Calculated properties

LAK on r²SCAN geometries run on 4H-SiC (P63mc) with S on 1.56% of the Si sites (7.6×10²⁰ cm⁻³), periodic array of neutral dopants, site beside 4 C (hexagonal), at the undoped r2SCAN lattice, site symmetry m, no spin-orbit coupling (remark: not checked against measurements; another form is close in energy, and other methods may prefer it) finished: energy shift on doping of the lowest component of the split conduction band minimum = -0.214 eV, fraction of conduction-band-edge spectral weight in the lowest of the split levels = 10 %, shift with doping of the next-to-lowest level of the split conduction band minimum (CBM) = -0.021 eV, spectral weight (split conduction band edge, 2nd-lowest level) = 50 %, 3rd-lowest CBM sublevel shift (doped minus undoped) = 0.065 eV, spectral weight of level 3 (third-lowest in energy) of the split conduction band edge = 18 %
r²SCAN+rVV10 run on glassy InGaZnO4, reaction In-O + NH3 → In-NH2 + H-O of one molecule with one In-O bond, at one 2.12 Å bond picked for a low transition state, with the attacked In bonded to 6 O, and the leaving O to 1 Zn and 2 In at angles of 116° and 138° to the bond, with the molecule beside it, before it reacts (remark: a learned potential made the glass; other bonds change too) finished: Bader effective charge of the In being attacked = 1.95 e, Bader effective charge of the departing O atom = -1.27 e, Bader charge q of the N from the incoming molecule = -1.32 e, atoms-in-molecules (AIM) net charge of the transferred hydrogen = 0.46 e
B2GP-PLYP-D3(BJ)//ωB97X-D3(BJ) run on gas-phase dissociative ionization e⁻ + Hf(SiH3)(NMe2)3 → Hf(SiH3)(NMe2)2 + NMe2⁺ (rearranged) + 2 e⁻ (remark: not checked against measurements) finished: thermodynamic threshold (T = 0 K) = 10.25 eV
RPBE//rev-vdW-DF2 run on reaction Hf(N(CH3)2)3(NH3)(Cp)* → Hf(HN(CH3)2)(N(CH3)2)2(NH2)(Cp)* on Hf/N-terminated HfN(100) (remark: a much lower path may exist) finished: activation barrier relative to the adsorbed reactant = 1.23 eV
r²SCAN+rVV10 with HSE06 band edges run on tellurobismuthite (bismuth(III) telluride), Co(Bi), best-case growth conditions for incorporation, μ_Co = 0 eV and μ_Bi = -0.21 eV with the elemental standard states as zero (remark: not checked against measurements) finished: defect formation energy of the 0 charge state for EF at the valence band edge = 1.38 eV, defect formation energy of the -1 charge state for EF at the valence band edge = 1.59 eV, defect formation energy of the -2 charge state for EF at the valence band edge = 2.30 eV, formation energy with the Fermi level at midgap = 1.17 eV
DFT (LDA) run on monoclinic (P21/c) ZrO2 with uncompensated vacancies on 1.56% of the O sites, clamped to the polar phase's (111) plane at +2% biaxial strain, in its own lowest orientation, Zr32O63 cell (remark: not checked against measurements) finished: relative energy (polar Pca2_1 film = 0) = -13.9 meV per formula unit
HSE06-D3(BJ) on r²SCAN+rVV10 geometries run on one HF molecule on free-standing monolayer h-BN with a triangular 16-atom hole (ten B and six N) whose 12 rim atoms are replaced by O, the relaxed defect's two sides differ, and one is called the upper, in its physisorption well on the way out below finished: calculated Γ-point band gap (112-atom sheet supercell) = 6.06 eV
r²SCAN on r²SCAN+rVV10 geometries run on bare θ-TaN(0001), ending in Ta, surface Ta atom (bonded to 3 N, and to O and Mo of the adsorbate; level with the adsorbate-free surface's top heavy atom; one of 2 alike) beside reacted MoO2Cl2 (split into ClMo (on Ta), 2 × O (on Ta) and Cl (on Ta)), surface coverage 1.12 nm⁻² (remark: the surface is metastable, as it has a lower form; other products may be lower) finished: Q_Bader of Ta (ground state) = 1.22 e, final-state Bader charge of Ta, including the core-hole charge = 0.63 e, full span of initial-state Ta 4f7/2 XPS shifts within the set of like atoms (highest − lowest) = 0.09 eV
DFT-PBEsol run on diffusion of the pair of substitutional S and a vacancy on Cu sites along the coincidence interface of Al-terminated θ-CuAl2(001) with TiN(001), 1:4 surface unit cells, twist angle 0°, in-plane strain in TiN of 0.3% and 0.3% (remark: the same calculation in r2SCAN missed its lab check; an idealized interface; the defect's lowest form includes an antisite, and might come apart) finished: segregation energy referenced to the identical defect in bulk CuAl2 (negative values favor segregation) = -0.11 eV
B2GP-PLYP-D3(BJ)//ωB97X-D3(BJ) run on Cr(C2H4)(CO)3⁻ formation from gaseous Cr(C2H4)(CO)4 by electron-induced dipolar dissociation with loss of CO⁺ (remark: not checked against measurements; the double hybrid and the other functionals disagree; spin-contaminated) finished: thermodynamic threshold (T = 0 K) = 15.20 eV
PBEsol on HSE06 geometries run on alpha-aluminum oxide in R-3c, Zn(Al)–Zn(Al) pair, charge 0, spin 1, about Ci symmetry, nucleus: Al with 6 O at 1.84 to 2.00 Å, 1.85 Å from the atom with the most spin, mean of 2 alike (remark: HSE06, which gave the structure, may spread the hole too far) finished: ²⁷Al nuclear quadrupole coupling constant (NQCC) = 2.83 MHz, net unpaired spin inside the atomic Voronoi polyhedron = -0.002 electrons
RPBE on r²SCAN geometries run on TiSi in Pnma, dissolved Re, rich limits set by the pure elements or spontaneous vacancies, ignoring other compounds (remark: the same calculation in r2SCAN missed its lab check) finished: activation energy for Ti-vacancy-mediated diffusion at equilibrium under Ti-rich conditions, referenced to the most stable site = 6.87 eV, equilibrium Ea for Ti-vacancy-assisted diffusion from the ground-state site, Si-rich = 4.46 eV
RPBE run on a single Sn adatom on Ta(100) (remark: the same calculation in r2SCAN+rVV10 missed its lab check on metal adatoms) finished: adsorption energy relative to the free atom (negative = bound) = -4.417 eV
rev-vdW-DF2 run on the reaction Al(CH3CH(CH2)CH3)2* + Ni(tmeda)Cl2* → Al(CH3CH(CH2)CH3)2Cl* + Ni(tmeda)Cl* on Al-terminated NiAl(100), tmeda: tetramethylethylenediamine (remark: this method missed its lab check; the saddle has no imaginary mode on a rigid slab; the barrier may be far too high, as the path may not begin at the reactant's lowest pose) finished: transition-state energy relative to the separately adsorbed reactants = 1.03 eV
r²SCAN+rVV10 run on amorphous HfO2 with 6.7 OH per nm², band of the bend of OH bonded to two Hf (mixed with the antisymmetric Hf-O stretch of O bonded to two Hf; the 4th highest in wavenumber of 6 such; 5 modes per cell) at the reacting site before the step O-H* + O-HfCl3* → (O)2HfCl2* + HCl (earlier: HfCl4 binds at O-H and loses Cl as HCl), 1.2 nm² cell (remark: such values missed their lab check in r2SCAN+rVV10; one small patch, and a learned potential made the glass) finished: lowest harmonic frequency in the band = 793 cm-1, position of the band's highest-lying mode in the harmonic approximation = 836 cm-1, harmonic vibrational wavenumber for light polarised along the surface normal = 812 cm-1
PBEsol on HSE06 geometries run on w-aluminum nitride, Zn(Al)–Mg(Al) pair, charge -1, spin 1/2, about Cs symmetry, nucleus: Mg with 4 N at 2.00 to 2.07 Å, part of the defect, 2.05 Å from the atom with the most spin finished: e²qQ/h for ²⁵Mg = 7.32 MHz, net unpaired spin inside the atomic Voronoi polyhedron = 0.008 electrons
hybrid DFT (HSE06) run on 4H-silicon carbide in P63mc, Mg(Si)–Be(Si) pair, both defects at cubic (k) sites of the Si sublattice, net magnetic moment 0 μB at q = -2 and 1 μB at q = -3, not the lowest-energy form but a metastable one at q = -3 (remark: the spin is unsure; the pair isn't bound at some charges) finished: charge-state transition level (−2/−3) referenced to the VBM = 1.55 eV, charge-state transition level (−2/−3) under the CBM = 1.59 eV
B3LYP-D4/C-PCM run on the second intermediate in the aqueous cleavage of the Ge-Ge bond of Ge(OH)2F-GeH3 (a cluster model of germanium) by F⁻, 3 further explicit waters, etchant at 1 mol/L, associative path; at this point: adduct finished: length of the Ge–Ge bond to the leaving group = 2.462 angstrom
ωB97X-D3(BJ) run on gas-phase reaction Ti(CH3O)2Cl2 + CH3OH → Ti(CH3O)3Cl + HCl finished: new Ti–O bond length in the first product = 1.77 angstrom, Mayer's bond order for the new titanium-oxygen bond in the first-listed product = 1.04, Hirshfeld partial charge on the Ti atom of the first product = 0.60 e, length of the newly formed H–Cl bond in the second product = 1.28 angstrom, Mayer bond order of the new H-Cl bond in the second product = 0.99
r²SCAN+rVV10 run on otherwise hydrogen-covered silicon (110) face, band of the Si-Cl stretch of Cl bonded to Si (mixed with the motion of the slab's own bonds; 3 modes per cell) at the reacting site after the step SiH2Cl2(g) → SiH2Cl* + Cl* (at two bonded surface atoms (bare Si and bare Si)), cell covering 1.3 square nanometres (remark: the product may have lower forms) finished: ⟨d⟩ of the stretching bonds = 2.071 angstrom, longitudinal Cartesian force constant between the bonded atoms = 13.9 eV/Å², participation of the named motion in the band = 60 %
RPBE on r²SCAN geometries run on nickel disilicide in Fm-3m, Na(Ni), element-rich limits at μi = μi(pure element) or where a vacancy formation energy reaches zero, other compounds neglected (remark: not checked against measurements) finished: solution energy of Na under Ni-rich conditions, relative to bulk Na = 5.79 eV, solution energy of Na under Si-rich conditions, relative to bulk Na = 4.85 eV
harmonic transition-state theory on r²SCAN+rVV10//rev-vdW-DF2 run on Cu–CH3CH(CH3)NC(CH3)NC(CH3)CH3 bond scission in Cu(CH3CH(CH3)NC(CH3)NC(CH3)CH3)* on the Al/Cu-terminated (101) surface of θ-CuAl2, giving Cu* + CH3CH(CH3)NC(CH3)NC(CH3)CH3* (remark: the same calculation in rev-vdW-DF2 missed its lab check on barriers) finished: log10 of the forward rate constant in s⁻¹ at 200 °C = 13.0, log10 of the forward rate constant in s⁻¹ at 300 °C = 13.0, log10 of the forward rate constant in s⁻¹ at 400 °C = 13.0, log10 of the reverse rate coefficient in s⁻¹ per surface site at 300 °C, for unit coverages of the reacting species = 9.4
G0W0@ωB97X-D3(BJ)//ωB97X-D3(BJ) run on gaseous SeMe(SMe), name: (methanethiolato)(methyl)selenium finished: binding energy of occupied level 1, counted from the highest, with levels of like energy grouped = 8.7 eV, binding energy of occupied level 2, counted from the highest, with levels of like energy grouped = 9.1 eV, binding energy of occupied level 3, counted from the highest, with levels of like energy grouped = 11.1 eV, binding energy of occupied level 4, counted from the highest, with levels of like energy grouped = 12.2 eV, binding energy of occupied level 5, counted from the highest, with levels of like energy grouped = 13.2 eV, binding energy of occupied level 6, counted from the highest, with levels of like energy grouped = 14.8 eV
DFT (r2SCAN) run on amorphous oxide with a metal composition of In:Ga:Zn = 3:1:1, In atom (bonded to 6 O; 2.32 Å from the defect) at an O vacancy holding one H (charge +1; as H on metal; the missing O was bonded to 3 In; nearest metals In at 2.0 Å, In at 2.1 Å, In at 2.3 Å, Zn at 2.8 Å and Ga at 3.3 Å) (remark: not checked against measurements; a learned potential made the glass; includes a lasting rearrangement of the glass; without the cell's charged background, about 0.2 eV higher per unit of positive charge; with the core hole its sign may differ) finished: In 1s BE shift (initial state only) vs. mean In BE of the defect-free film = 0.17 eV, In 1s binding energy shift without final-state effects, relative to the same atom in the absence of the defect = 0.39 eV